Simulation summary

| formula | space group | system | functional | remark | result |
|---|---|---|---|---|---|
| ordered Hf0.5Zr0.5O2 | Pc, no. 7 | carbon-aluminum pair (C_O–Al_Zr), polar orthorhombic phase, Hf and Zr in alternate (001) planes, charge 0, spin 1/2, on the O site with 1 Hf and 2 Zr at a mean 2.11 Å, about C1 symmetry, nucleus: C with 1 O at 1.48 Å, 1 Al at 1.94 Å and 1 Hf at 2.31 Å, part of the defect and with the most spin | DD-PBE0 on HSE06 geometries | - | ¹³C Fermi contact term a 80.2 MHz; dipolar ¹³C hyperfine coupling constant T (A∥ = a_iso + 2T) 67.5 MHz; Voronoi spin population of the atom 0.749 electrons |
| diamond (C) | - | palladium at a substitutional site, charge 0, spin 1, about C3v symmetry, nucleus: C with 3 C at 1.48 to 1.51 Å and 1 Pd at 1.86 Å, 1.86 Å from the atom with the most spin, mean of 3 alike | PBEsol on HSE06 geometries | - | ¹³C Fermi contact term a 10.9 MHz; dipolar ¹³C hyperfine coupling constant T (A∥ = a_iso + 2T) 17.7 MHz; Voronoi spin population of the atom 0.291 electrons |
| 4H-SiC | P63mc | Be on Si's site next to interstitial O, 4H polytype, charge -1, spin 1/2, on the quasi-cubic site of Si, about Cs symmetry, nucleus: C with 3 Si at 1.85 to 1.87 Å and 1 Be at 1.92 Å, 3.06 Å from the atom with the most spin | PBEsol on HSE06 geometries | - | ¹³C Fermi contact term a 31.0 MHz; dipolar ¹³C hyperfine coupling constant T (A∥ = a_iso + 2T) 3.42 MHz; Voronoi spin population of the atom 0.038 electrons |
| alpha-quartz SiO2 | P3221, no. 154 | zirconium-carbon pair (Zr_Si–C_Si), charge -1, spin 1/2, about C1 symmetry, nucleus: C with 3 O at 1.31 to 1.38 Å, part of the defect and with the most spin | r2SCAN on HSE06 geometries | a lower, rearranged state exists; in a test radical the isotropic part was over 25% off the all-electron value | ¹³C Fermi contact term a 476 MHz; dipolar ¹³C hyperfine coupling constant T (A∥ = a_iso + 2T) 71.5 MHz |
| h-BN | P63/mmc | C on B's site next to interstitial H, at the measured lattice, charge +1, spin 1/2, about C3v symmetry, nucleus: C with 1 H at 1.20 Å and 3 N at 1.43 Å, part of the defect, 1.2 Å from the atom with the most spin | r2SCAN on HSE06 geometries | this charge is never the stable one; in a test radical the isotropic part was over 25% off the all-electron value | ¹³C Fermi contact term a 3.25 MHz; dipolar ¹³C hyperfine coupling constant T (A∥ = a_iso + 2T) 13.8 MHz |